DFT results

1. Rb3Sr5Ru4MoRe3O32 (P-4): r2SCAN, with faces that a learned potential relaxed and DFT didn't formation energy of a 5 nm particle, from slabs that a learned potential relaxed and DFT didn't -1.954 eV per atom
2. K2Pb2Si2O7 (P-3m1): HSE06 calculated least direct gap 4.44 eV, calculated band gap with spin-orbit coupling 4.19 eV
3. Cs2CrO4 (C2/m): r2SCAN+U shear modulus 7 GPa, Young's modulus 19 GPa
4. LiBeAl3Si33C36 (Cm): r2SCAN energy above competing phases 42 meV/atom